First-principles data

PBEsol predicts that MgCdZn2O4 (No. 38) has a volume of 13 Å³/atom. PBEsol gives ordered Sn0.5Ge0.25Si0.25 (No. 156) a volume of 28 Å³/atom.